First-principles data

Within r2SCANh, Mg11BeSnSi11As24 (P1, No. 1) is found to have a formation energy of -0.41 eV/atom.
BPSeS2 (P-1) was studied in r2SCAN+rVV10, where its formation energy equals -0.33 eV/atom.
SrTm2O4 (Cmcm, No. 63) was studied in DFT-r2SCAN, where its formation energy equals -3.69 eV/atom.
BiSb7Te12 (C2/m, No. 12) was studied in r2SCAN+rVV10, where its formation energy equals -0.15 eV/atom.
Within SCAN, W2Be3Si (P63/mmc) is found to have a formation energy of -0.26 eV/atom.
Within DFT-r2SCAN, Zr3C2Sb (P63/mmc) is found to have a formation energy of -0.95 eV/atom.
BaSnAs2 (I-42d, No. 122) was studied in r2SCAN+rVV10, where its formation energy equals -0.74 eV/atom.
Within DFT-r2SCAN, LiTi2Ta6Nb10C15S6 (C2/m) is found to have a formation energy of -0.89 eV/atom.
Within DFT-r2SCAN, BaTmCuS3 (Cmcm, No. 63) is found to have a formation energy of -2.00 eV/atom.
Within DFT-r2SCAN, ZrTiSi (I4/mmm) is found to have a formation energy of -0.83 eV/atom.
Within DFT-r2SCAN, BaPb7Zr7TcO24 (R3) is found to have a formation energy of -2.67 eV/atom.
Within DFT-HSE06, Ni2FeSbO6 (R3, No. 146) is found to have a formation energy of -1.53 eV/atom.
Within r2SCAN+rVV10, K2HfO3 (Immm, No. 71) is found to have a formation energy of -2.61 eV/atom.
Within r2SCAN+U+rVV10, MgNi2F6 (P-31m) is found to have a formation energy of -2.79 eV/atom.
Within DFT-r2SCAN, LaSmO2I2 (Pmma, No. 51) is found to have a formation energy of -3.03 eV/atom.
InClF2 (C2221, No. 20) was studied in DFT-r2SCAN, where its formation energy equals -2.31 eV/atom.
Within DFT-r2SCAN, Hf4Ge2Si4SbTe (Amm2, No. 38) is found to have a formation energy of -0.56 eV/atom.
GaF (P4/nmm) was studied in DFT-r2SCAN, where its formation energy equals -1.63 eV/atom.
Within DFT-r2SCAN, Ti2BN (I41/amd, No. 141) is found to have a formation energy of -1.44 eV/atom.
Mg2ScAlO5 (R3m, No. 160) was studied in DFT-r2SCAN, where its formation energy equals -3.27 eV/atom.
Within r2SCAN+U, Ca6CoCr5O24 (I-4m2, No. 119) is found to have a formation energy of -2.26 eV/atom.
Within DFT (LDA), TaW2Co2NiB3 (P21/c) is found to have a formation energy of -0.58 eV/atom.
Within DFT-PBEsol, HfZrGe2O8 (I-4, No. 82) is found to have a formation energy of -2.65 eV/atom.
rhombohedral trinickel disulfide was studied in DFT-r2SCAN, where its formation energy equals -0.43 eV/atom. In the lab, Ni3S2 (R32) shows a formation enthalpy of -216.31 kJ/mol, or -0.44838 eV/atom (298 K).
Within DFT-r2SCAN, CaCo2NiB2 (Cmmm, No. 65) (nonmagnetic calculation) is found to have a formation energy of -0.26 eV/atom.
Within DFT-r2SCAN, Ba5SrPb2Ti3SnO18 (Cm, No. 8) is found to have a formation energy of -2.73 eV/atom.
Within DFT-r2SCAN, CsGdF4 (Cmcm, No. 63) is found to have a formation energy of -3.87 eV/atom.
Ga2SeS (R3m, No. 160) was studied in HSE06+D3, where its formation energy equals -0.71 eV/atom.
Within r2SCAN+rVV10, Al7Sb2Te8 (P1) is found to have a formation energy of -0.43 eV/atom.
SnSi9 (P2/c, No. 13) was studied in DFT-r2SCAN, where its formation energy equals 0.06 eV/atom.
Within HSEsol, CaBe2N2 (P21/c, No. 14) is found to have a formation energy of -1.20 eV/atom.
Within DFT-r2SCAN, LuThGe2 (Cmcm, No. 63) is found to have a formation energy of -0.86 eV/atom.